According to HSE06+D3(BJ), substitutional Cu on the Mn site (Cu_Mn) in Ag2MnI4 (P-42m, no. 111) (1 out of 4) has a maximum site-projected spin moment of 4.478 Bohr magnetons.